DFT results

| Crystal | Space group | Method | Result |
|---|---|---|---|
| (NH4)2MoF6 | P-3m1 | HSE | sizes of the largest moments within atomic spheres (Mo) 1.11 μB |
| Cs₂MnW₃O₁₂ | R3̄m | HSE | sizes of the largest moments within atomic spheres (Mn) 2.55 μB |
| VOF2 | P21/c | HSE | sizes of the largest moments within atomic spheres (V) 0.74 μB; sizes of the largest moments within atomic spheres (O) 0.12 μB |
| ScInCrF₆ | C2 | HSE | sizes of the largest moments within atomic spheres (Cr) 3.14 μB |
| Ni₂CoFe₃(PO₄)₆ | R3 | HSE | sizes of the largest moments within atomic spheres (Fe) 3.95 μB; sizes of the largest moments within atomic spheres (Co) 3.09 μB; sizes of the largest moments within atomic spheres (Ni) 1.76 μB |
| RbVF₄ | Cmmm | HSE | sizes of the largest moments within atomic spheres (V) 1.51 μB |
| NaW2O2Br6 | Imm2 | HSE | sizes of the largest moments within atomic spheres (W) 0.62 μB |
| SnMoO₂ | P2/c | HSE | sizes of the largest moments within atomic spheres (Mo) 1.69 μB |
| Tl3PbMn2Cl9 | P-3m1 | HSE | sizes of the largest moments within atomic spheres (Mn) 4.42 μB |
| Li₂VF₄ | Imma | HSE | sizes of the largest moments within atomic spheres (V) 2.23 μB |
| Ca3Hf3TaN8 | R-3m | HSE | sizes of the largest moments within atomic spheres (N) 0.16 μB |
| YCrTiO₆ | Cc | HSE | sizes of the largest moments within atomic spheres (Cr) 0.92 μB |